Calculated properties

cubic O₃Y₂, Zr(Y)–F(O), charge -1, spin 1/2, on the Y site with 6 O at a mean 2.28 Å, about C1 symmetry, nucleus: Y with 6 O at 2.23 to 2.36 Å, 3.76 Å from the atom with the most spin / DD-PBE0 on HSE06 geometries (remark: hardly checked against measurements for such a metal; the orbital term is left out, and may be large; the isotropic part lacks core polarization) / ⁸⁹Y Fermi contact coupling a_iso: -18.0 MHz / ⁸⁹Y dipolar hyperfine coupling constant T (A∥ = A_iso + 2T): -2.52 MHz